compound & space group & method & result \\
\hline
Fe$_3$Ir$_3$Ga$_2$ & Pmmm & DFT (r2SCAN) & DOS at E$_F$ with SOC 0.40 per eV per atom \\
NbPt$_3$ & Pmmn & DFT (r2SCAN) & DOS at E$_F$ with SOC 0.57 per eV per atom; binding energy per atom relative to free atoms (SOC included) 6.15 eV/atom \\
Hf$_2$W$_4$Al$_3$C$_3$ & C2/c & DFT (r2SCAN) & DOS at E$_F$ with SOC 0.39 per eV per atom; binding energy per atom relative to free atoms (SOC included) 6.70 eV/atom \\
Ca$_2$Au$_3$Ga$_6$ & P$\bar{6}$2m & DFT (r2SCAN) & DOS at E$_F$ with SOC 0.33 per eV per atom \\
Ba$_5$PdAu$_4$ & P4/mmm & DFT (r2SCAN) & DOS at E$_F$ with SOC 0.72 per eV per atom \\
TaRu$_2$P & Pnma & DFT (r2SCAN) & DOS at E$_F$ with SOC 0.31 per eV per atom; binding energy per atom relative to free atoms (SOC included) 6.44 eV/atom \\
FeIr$_2$Zn & C2/m & DFT (r2SCAN) & DOS at E$_F$ with SOC 0.58 per eV per atom; binding energy per atom relative to free atoms (SOC included) 4.87 eV/atom \\
SrPd$_2$Sn & Pnma & DFT (r2SCAN) & DOS at E$_F$ with SOC 0.44 per eV per atom \\
Ca2Pt6Si3 & P-62m & DFT (r2SCAN) & DOS at E$_F$ with SOC 0.34 per eV per atom; binding energy per atom relative to free atoms (SOC included) 5.36 eV/atom \\
LaMgAuZn & F$\bar{4}$3m & DFT (r2SCAN) & DOS at E$_F$ with SOC 0.46 per eV per atom \\
Na2PuCdSb2 & Pmc21 & r²SCAN+rVV10 & DOS at E$_F$ with SOC 0.53 per eV per atom \\
BaSrAuI & R3m & r²SCAN+rVV10 & DOS at E$_F$ with SOC 0.04 per eV per atom \\